Q: What does PW91 give for CNTiV in P4/mmm, no. 123?
A: The density of states within about 0.4 eV of the Fermi level is 0.532 states/eV per atom.

Task: estimate the r²SCAN+rVV10 result for MoTaW in Fmm2, no. 42.
Answer: density of states within about 0.4 eV of the Fermi level 0.471 states/eV per atom